Computed values

Compound, Space group, System, Theory, Remark, Result
uncovered Ru(0001) surface, -, "reaction SiCl4 → SiCl3* + Cl* (dissociative adsorption), A = 1.01 nm² per surface cell", r2SCAN+rVV10, -, transition-state interatomic distance of the Si–Cl bond broken in the reaction 2.08 Å; lower limit of the transition-state imaginary frequency 148 cm-1
CaSi, Cmcm, interstitial Cl, r2SCAN + defect scattering theory, not checked against measurements, "direction-averaged residual resistivity per atomic percent in the dilute limit 20.3 μΩ cm per at.%; a-axis residual resistivity per atomic percent in the dilute limit 13.4 μΩ cm per at.%; residual resistivity increase per at.% of defects along [010], dilute limit 37.6 μΩ cm per at.%; c-axis residual resistivity per atomic percent in the dilute limit 10.1 μΩ cm per at.%"
amorphous 3:1:2 indium-gallium-zinc oxide, -, "O atom (bonded to 2 In and 2 Zn; 3.28 Å from the defect) at interstitial H (charge +1; as a hydroxyl; nearest metals In at 2.6 Å, In at 2.7 Å, In at 2.7 Å, Zn at 2.9 Å and Ga at 3.0 Å)", r2SCAN, "such values missed their lab check; a learned potential made the glass; the structure isn't a minimum in HSE06; the sign means little, as η is near 1", oxygen-17 quadrupolar coupling C_Q -1.55 MHz; η (EFG) 0.90
"Si0.5Ge0.5(100)-(2×1), with one H on each dimer atom, then modified (added HF: 1.6 per nm²)", -, "recoil ejection of GeH2 from the surface, kick along the outward normal to the group GeH2 as a whole, which has 1 Ge-Ge and 1 Ge-Si bonds to the surface and whose Ge lies 1.34 Å below the highest atom, 1.22 nm² cell at 0 K", RPBE on r2SCAN geometries, not checked against measurements, ΔE for removal of neutral GeH2 to infinity (all atoms frozen) 3.49 eV